Formula, Space group, System, Method, Result
tetragonal CdMgTe4Zn2, I-42m, -, r²SCAN, highest principal lattice thermal conductivity (LTC) at 300 K from an r2SCAN phonon BTE calculation 6.64 W m⁻¹ K⁻¹; relative increase in r²SCAN κ_lat at T = 300 K on removing phonon-isotope scattering 2.4 %
rhombohedral Ba3In4O9, R32, -, r²SCAN+rVV10, ρ_calc 6.91 g/cm³; formation energy with respect to competing phases 19 meV/atom; cohesive energy 4.99 eV atom⁻¹
tetragonal MgNiTi, P4/nmm, -, r²SCAN, elastic shear modulus 43 GPa; tensile modulus 110 GPa
Ag2CdGeSe4, Pna21, -, r²SCAN, magnetization M 0.0 μB/atom
orthorhombic neodymium diantimonide (NdSb2), Cmce, (112)-oriented surface, r²SCAN+rVV10, surface formation energy 0.8 J/m²
Pb3SnTe4, R-3m, temperature: 300, r²SCAN+rVV10, "highest principal lattice thermal conductivity (LTC) at 300 K from an r2SCAN phonon BTE calculation 1.04 W m⁻¹ K⁻¹; κ_L (avg., isotopically pure, 300 K, r2SCAN-BTE) 1.04 W m⁻¹ K⁻¹; four-phonon scattering fraction for heat-carrying modes at 300 K from the Boltzmann transport equation with r2SCAN 18.8 %; phonon MFP at 50% of cumulative κ_L at 300 K from the Boltzmann transport equation with r2SCAN 2.8 nm; κ_L along a at 300 K (BTE, r2SCAN) 1.04 W m⁻¹ K⁻¹; lattice thermal conductivity along the b axis at 300 K (BTE, r2SCAN) 1.04 W m⁻¹ K⁻¹"
tetragonal BiI2LaO2, P4mm, -, r²SCAN, magnetization M 0.0 μB/atom
Na2Ni3(PO4)2(OH)2, C2/m, -, Boltzmann equation in the hybrid HSE06, "mean relative phonon linewidth at 300 K (BTE, HSE06) 10.17 %"
rhombohedral Ba4I3S, R-3m, -, r²SCAN+rVV10, enthalpy of formation -1.8 eV atom⁻¹
NiAl2, Fm-3m, -, r²SCAN, atomic volume 15 Å^3/atom
orthorhombic NZr4(041) slab, Cmce, -, r²SCAN, surface formation energy 1.9 J/m²
orthorhombic La4O4SSe2, Amm2, -, r²SCAN+rVV10, bulk modulus K 86 GPa